Calculated properties

With TASK, we obtain for Ga6As5Sb in P-4m2 (on the lattice of Al6As5Sb) a calculated band gap of 1.13 eV.
With r²SCAN0, we obtain for O1 P1 Sc1 Zn1 in P4/nmm a calculated band gap of 2.46 eV.